With r2SCAN+D3(BJ)-ATM, we obtain for monoclinic NaBiTi2O6 (sodium bismuth titanate) in C2/m a cell volume per atom of 15 A^3/atom.
With HSE06, we obtain for tetragonal PtZnC4N4 in P4_2/mcm a lowest zone-centre optic mode frequency (negative when imaginary) of 40.99 cm-1.
With optPBE-vdW, we obtain for tetragonal TaNbIr4Al6 in I4/mmm a DOS within ~0.4 eV of EF of 0.286 states/eV per atom.
Calculations on trigonal CdZn5S4Se2 in P3m1 ([11-20], [1-100] shear strain component = +3.38%) with HSE06 yield a calculated VBM–CBM gap of 1.7 eV.
With r2SCAN, we obtain for trigonal HfSnSe2Te2 in P3m1 a DOS within ~0.2 eV of EF of 0.141 states/eV per atom.
With r2SCAN, we obtain for GaAl3P2Bi2 in R3m (-1.5% biaxial strain in the (0001) plane) a cell volume per atom of 25 A^3/atom.
With HSE06, we obtain for tetragonal PdAuIn2 in P4/mmm (under an applied pressure of 15 GPa) a cell volume per atom of 17 A^3/atom.
With optB88-vdW, we obtain for trigonal AlAsGeSe in P3m1 a calculated lowest direct bandgap of 0.666 eV.
Calculations on delafossite PdCoO2 in R-3m with PBEsol yield a cell volume per atom of 10 A^3/atom.
Calculations on monoclinic Cs2HSeI in P2_1/m with r2SCAN yield a ΔHf of -1.3 eV atom⁻¹.
With r2SCAN, we obtain for monoclinic CaO2 (calcium peroxide) in C2/c a calculated lowest direct bandgap of 3.712 eV.
Calculations on rhombohedral Pb2Sn2SeTe3 in R3m (+1% isotropic strain within the (0001) plane) with HLE16 (remark: doubtful: the cells may differ in a second way, such as a distortion that only some of them made, so their differences needn't come from the stated change) yield a calculated lowest direct bandgap of 1.010 eV.
With HSE06+BSE, we obtain for orthorhombic MgHfO3 (magnesium hafnate) in Cmcm a lowest direct exciton binding energy of 0.594 eV and a refractive index at 589 nm including excitonic effects of 2.107.
With PBEsol, we obtain for tetragonal Co4Ga3Ge in P4/mmm (-0.5% uniaxial strain parallel to [110]) (remark: without LO-TO splitting) a top zone-centre optical mode of 246 cm-1.
Calculations on tetragonal CaMg2Au2 in I4/mmm with PBEsol (remark: without LO-TO splitting) yield a top zone-centre optical mode of 303 cm-1.
Calculations on orthorhombic WNb2Mo3 in Amm2 with PBEsol (remark: without LO-TO splitting) yield a top zone-centre optical mode of 265 cm-1.
With PBEsol, we obtain for orthorhombic Pt2CuAl in Pmmm a bulk resistivity at room temperature of 5 μΩ·cm.
Calculations on monoclinic AcLaTl2Se2S2 in P2/m ([010], [100] shear strain component = +2.25%) with r2SCAN yield a strain energy per atom of 1.238 meV per atom and a shearing stress (τ) of 0.550 GPa.
With r2SCAN, we obtain for rhombohedral Ga3B2Sb5 in R3m a ΔHf of 0.1 eV atom⁻¹.
With HSE06, we obtain for Ca2Br3F in Pn-3m a hole conductivity effective mass (directional harmonic mean) of 0.675 m0.
Calculations on hexagonal Nb2BP in P6_3/mmc with PET-OMAD-S (machine-learned potential) yield a bulk modulus B0 of 198 GPa.
Calculations on monoclinic K2AlInO4 in P2/m with PBEsol yield a G_Hill of 61.37 GPa, an aggregate Young's modulus Y (VRH) of 155.4 GPa, a νH of 0.266, a speed of sound (longitudinal, polycrystalline) of 6.472 km s⁻¹ and a transverse elastic wave velocity in the polycrystal of 3.654 km s⁻¹.
Calculations on hexagonal ZnCuP in P-62m with PET-OMAD-S (machine-learned potential) yield a cell volume per atom of 14 A^3/atom.
Calculations on L11 PdAg in R-3m with LDA yield a basal-plane resistivity scaling figure of merit (ρ0λ) of 7.767 10⁻¹⁶ Ω m² and a c-axis resistivity scaling figure of merit (ρ0λ) of 13.69 10⁻¹⁶ Ω m².
Calculations on tetragonal MoSiSb in I4mm with LDA yield a DOS within ~0.2 eV of EF of 0.471 states/eV per atom and a ⟨vF⟩ of 6.465 10⁵ m/s.
Calculations on hexagonal RbZnSb in P-6m2 with PBEsol yield a lowest zone-centre optic mode frequency (negative when imaginary) of 63.75 cm-1.
With LDA, we obtain for tetragonal CoPd2Ni in P4/mmm a DOS within ~0.2 eV of EF of 1.453 states/eV per atom, a ⟨vF⟩ of 2.553 10⁵ m/s, a spin polarization near EF of -74.17 % and a maximum site-projected spin moment of 1.810 μ_B.
With r2SCAN+rVV10, we obtain for orthorhombic TaNi2 in Cmmm a DOS within ~0.4 eV of EF of 1.082 states/eV per atom.
With MGGAC, we obtain for trigonal NaLiNb2O4 in P-3m1 (1/1 superlattice) a hole conductivity effective mass (directional harmonic mean) of 0.697 m0.
With PBEsol, we obtain for orthorhombic SrO3 in Aea2 ([100], [010] shear strain component = +1.5%) a static dielectric constant ε0 of 10.
With HSE06, we obtain for rhombohedral SbLaO3 in R3m a ΔHf of -2.4 eV atom⁻¹.
Calculations on Al2PAs in Pmc21 (at 2 GPa) with HSE06 yield a calculated lowest direct bandgap of 2.483 eV.